## Sn2Pb3Si3 (R3m)
PET-OMAD-S (machine-learned potential) results
modulus of rigidity (Hill average): 18.77 GPa
modulus of elasticity (Hill average): 49.29 GPa
elastic tensor component C11: 71.85 GPa
elastic tensor component C12: 31.16 GPa
elastic tensor component C13: 26.85 GPa
elastic tensor component C33: 82.46 GPa

## MgZn4CdTe6 (C2)
MACE-MPA-0 (machine-learned potential) results
modulus of rigidity (Hill average): 17.03 GPa
modulus of elasticity (Hill average): 44.98 GPa

## PtCu2Al6 (P-3m1)
PET-OMat-S (machine-learned potential) results
modulus of rigidity (Hill average): 39.86 GPa
modulus of elasticity (Hill average): 105.8 GPa
elastic tensor component C11: 154.7 GPa
elastic tensor component C12: 74.10 GPa
elastic tensor component C13: 71.89 GPa
elastic tensor component C33: 173.0 GPa

## In4Al2Sb3As3 (Pmm2)
PET-OMAD-S (machine-learned potential) results
modulus of rigidity (Hill average): 23.54 GPa
modulus of elasticity (Hill average): 61.04 GPa

## NbSiBi (P4/nmm)
PET-OMat-S (machine-learned potential) results
modulus of rigidity (Hill average): 75.17 GPa
modulus of elasticity (Hill average): 183.8 GPa
elastic tensor component C11: 186.9 GPa
elastic tensor component C12: 92.74 GPa
elastic tensor component C13: 69.89 GPa
elastic tensor component C33: 161.3 GPa

## wurtzite aluminum arsenide, lattice fixed to that of GaAs
PET-MAD-S 1.6+D3(BJ) (machine-learned potential) results
modulus of rigidity (Hill average): 40.14 GPa
modulus of elasticity (Hill average): 101.8 GPa
elastic tensor component C11: 133.8 GPa
elastic tensor component C12: 50.93 GPa
elastic tensor component C13: 34.12 GPa
elastic tensor component C33: 154.3 GPa
experimental value: unstrained AlAs (F-43m): shear modulus = 42.4 GPa, Young's modulus = 116 GPa

## Co7Cu (C2/m)
MACE-MPA-0 (machine-learned potential) results
modulus of rigidity (Hill average): 94.33 GPa
modulus of elasticity (Hill average): 242.7 GPa
Poisson's ratio from the Hill-averaged bulk and shear moduli: 0.286
longitudinal sound velocity vl (polycrystalline): 5.934 km s⁻¹
isotropic aggregate VS: 3.247 km s⁻¹
θD from elastic constants: 484.1 K

## InScN2 (R3m)
PET-OMat-S (machine-learned potential) results
modulus of rigidity (Hill average): 48.76 GPa
modulus of elasticity (Hill average): 129.9 GPa
elastic tensor component C11: 209.1 GPa
elastic tensor component C12: 98.11 GPa
elastic tensor component C13: 82.02 GPa
elastic tensor component C33: 215.7 GPa

## Ba3HfSn2O9 (P-3m1)
SevenNet-l3i5 (machine-learned potential) results
modulus of rigidity (Hill average): 92.21 GPa
modulus of elasticity (Hill average): 228.8 GPa
elastic tensor component C11: 268.9 GPa
elastic tensor component C12: 85.31 GPa
elastic tensor component C13: 86.58 GPa
elastic tensor component C33: 268.9 GPa

## Cs2ThF6 (P-62m)
r²SCAN results
modulus of rigidity (Hill average): 18.27 GPa
modulus of elasticity (Hill average): 48.28 GPa
elastic tensor component C11: 66.91 GPa
elastic tensor component C12: 36.49 GPa
elastic tensor component C13: 21.66 GPa

## 2H-silicon carbide, input structure: wurtzite (B4)
PET-MAD-S 1.6 (machine-learned potential) results
modulus of rigidity (Hill average): 171.6 GPa
modulus of elasticity (Hill average): 402.8 GPa
elastic tensor component C11: 459.7 GPa
elastic tensor component C12: 104.1 GPa
elastic tensor component C13: 55.55 GPa
elastic tensor component C33: 504.5 GPa
experimental value: SiC (phase not stated): shear modulus = 181 GPa (ceramic, 99.99% purity); SiC (α, P63mc): Young's modulus = 420 GPa (ceramic, pressureless sintered, about 96-99% dense, with sintering additives)

## wurtzite LiBr (P63mc)
r²SCAN results
modulus of rigidity (Hill average): 7.02 GPa
modulus of elasticity (Hill average): 18.92 GPa
energy relative to the rock-salt phase: -0.72 meV atom⁻¹
Poisson's ratio from the Hill-averaged bulk and shear moduli: 0.348
longitudinal sound velocity vl (polycrystalline): 3.255 km s⁻¹
experimental value: LiBr (Fm-3m): longitudinal speed of sound = 3.62 km/s (298 K); LiBr (NaCl structure, Fm-3m): Young's modulus = 37.67 GPa (polycrystal, 298 K, Voigt-Reuss-Hill average of single-crystal constants, from single-crystal elastic constants); LiBr (rock salt, Fm-3m): shear modulus = 14.7 GPa (300 K, Hill average of single-crystal elastic constants, ultrasonic pulse), Poisson's ratio = 0.253 (295 K, Hill average of single-crystal elastic constants, ultrasonic pulse)